Simulation summary

## PtNi₄W in F4̄3m, No. 216
r2SCAN results
volume: 11.8 Å³ per atom

## YPbTlCl₆ in P3̄1c, No. 163
r2SCAN+rVV10 results
energy of formation: -1.93 eV per atom

## NaLi3MnH6 in R-3m
r2SCAN results
electron mass (in the ab plane): 2.9 m_e
electron mass (along c): 1.4 m_e

## Bi₂GaLiCs₂ in Ibam, No. 72
r2SCAN+rVV10 shifted to the HSE06 gap results
calculated onset above band gap: 0.42 eV
onset of direct absorption at 10 per μm: 1.69 eV
direct absorption at 589 nm: 25 per μm
efficiency of an ideal solar cell 0.5 μm thick by direct absorption: 18.8 %

## K2BaPbF8 in P2/m
r2SCAN results
nearest neighbours (Pb–F): 2.09 Å
nearest neighbours (Ba–F): 2.57 Å
nearest neighbours (K–F): 2.60 Å

## Nb₂Ti₂SrO₆ in P4/mmm, No. 123
r2SCAN+U results
states at the Fermi level: 0.15 per eV per atom

## Zr₄GeC₂Bi in P6̄m2, No. 187
r2SCAN results
shear modulus: 75.3 GPa
Young's modulus: 191 GPa
Poisson ratio: 0.27
density: 7.87 g/cm³
hydrostatic bulk modulus: 136 GPa
universal anisotropy index: 0.06

## C₂₂H₃₀CuN₄O₁₄S₂ in P1̄, No. 2
r2SCAN+rVV10 results
electrons per atom (filled shells, C 2p): 2.7
band centre from the valence band top (filled shells, C 2p): -5.55 eV
electrons per atom (filled shells, O 2p): 4.9
band centre from the valence band top (filled shells, O 2p): -4.11 eV
electrons per atom (filled shells, S 3p): 1.5
band centre from the valence band top (filled shells, S 3p): -7.10 eV